First-principles data

Calculations on hydrogen interstitial near the heterointerface of an amorphous HfO₂ film on amorphous SiO₂ (z = 4.0 Å into a-HfO₂ (z = 0 at interface 1), nearest bonded atoms 1 O at q = +2 and 3 Hf at q = -1) with HSE (remark: one site in one model; its depth differs with its charge; this method missed its lab check) yield a thermodynamic charge-state transition energy (+1/-1) measured from the valence band top of amorphous HfO₂ of 3.95 eV, a (+1/-1) charge transition level below the CBM of amorphous HfO₂ of 1.61 eV, a thermodynamic charge-state transition energy (+1/-1) measured from the valence band top of amorphous SiO₂ of 4.71 eV and a (+1/-1) charge transition level below the CBM of amorphous SiO₂ of 2.76 eV.
With r²SCAN, we obtain for vacant O site near the boundary between non-crystalline HfO₂ and non-crystalline Al₂O₃ (1.9 Å into the a-Al₂O₃ from interface 1) (remark: one site in one model; a metastable level in HSE06; a lower structure may be missing; the same calculation in HSE06 missed its lab check) a thermodynamic charge-state transition energy (+2/+1) measured from the valence band top of amorphous HfO₂ of 3.45 eV.